Computed values

When a Li(Ga) center in zinc-blende gallium phosphide (charge -1, spin 1/2, about C3v symmetry, nucleus: P with 3 Ga at 2.31 to 2.33 Å and 1 Li at 2.33 Å, 3.94 Å from the atom with the most spin, mean of 3 alike) is calculated with DD-PBE0 on HSE06 geometries (remark: the isotropic part lacks core polarization), the A_iso(³¹P) is 18.3 MHz and the b(³¹P) (A∥ = a + 2b) is 13.6 MHz.